C9H10N4O3 [P-1] by r²SCAN+rVV10 => electrons per atom (filled shells, C 2p) 2.6, band centre from the valence band top (filled shells, C 2p) -5.40 eV, electrons per atom (filled shells, H 1s) 0.6, band centre from the valence band top (filled shells, H 1s) -6.86 eV, electrons per atom (filled shells, O 2p) 4.6, band centre from the valence band top (filled shells, O 2p) -4.34 eV